When tetragonal dichromium carbide (Cr₂C) in I4/mcm, #140 is calculated with TPSS, the theoretical energy gap is 0.00 eV.

When trigonal W₂NiCoP₄ in P-3m1, #164 is calculated with hybrid DFT (HSE06), the average DOS within approximately ±0.4 eV of the Fermi level is 0.226 states/eV per atom.

When neutral boron in an interstitial position in triclinic InAg₃La₃ in P-1, #2 (periodic cell with 28 atoms) is calculated with DFT (r2SCAN), the maximum change in position of a host atom is 0.254 Å.

We ran TASK on a trigonal Ac₂S₂Te(11-20) slab in P-3m1, #164 (4.8 Å slab) and found that its VBM depth below vacuum is 4.74 eV.